We ran DFT-r2SCAN on BeAl₄Te₇ (space group C2, no. 5) and found that its compression modulus is 33 GPa. When Pa2SnN2 (space group I4/mmm) is calculated with DFT-r2SCAN, the compression modulus is 113 GPa. We ran DFT-r2SCAN on Cu2MgTe2 (space group P-3m1) and found that its compression modulus is 61 GPa. When InAl(BO3)2 (space group R-3) is calculated with DFT-r2SCAN, the compression modulus is 199 GPa. When BaSrMg2Zn2P4 (space group P-3m1) is calculated with r2SCAN+rVV10, the compression modulus is 63 GPa. We ran DFT-r2SCAN on BeInAlS₄ (space group I-4, no. 82) and found that its compression modulus is 52 GPa. We ran DFT-r2SCAN on Ba₂ScGaO₅ (space group Imma, no. 74) and found that its compression modulus is 115 GPa. We ran r2SCAN+rVV10 on SbAsTe₃ (space group P2₁/m, no. 11) and found that its compression modulus is 30 GPa. We ran DFT-r2SCAN on Ba₆Y₂Al₄O₁₅ (space group P2/c, no. 13) and found that its compression modulus is 104 GPa. As measured, Ba6Y2Al4O15 (phase not stated) has a bulk modulus of 89.8 GPa (ceramic). When K₃Cu₂MgF₉ (space group Cmcm, no. 63) is calculated with DFT-r2SCAN, the compression modulus is 72 GPa. We ran DFT-r2SCAN on Al₃S₄ (space group Fd-3m, no. 227) and found that its compression modulus is 91 GPa. When Y3O (space group R-3c) is calculated with DFT-r2SCAN, the compression modulus is 71 GPa. When Cs₇LiPb₈ (space group C2/c, no. 15) is calculated with r2SCAN+rVV10, the compression modulus is 12 GPa. We ran DFT-r2SCAN on Ca₂Mg₂Zn₁₅ (space group R-3m, no. 166) and found that its compression modulus is 72 GPa. When Ni2CrMoO8 (space group Amm2) is calculated with DFT-r2SCAN, the compression modulus is 81 GPa. When FeInF₅ (space group C2/c, no. 15) is calculated with r2SCAN+U, the compression modulus is 97 GPa.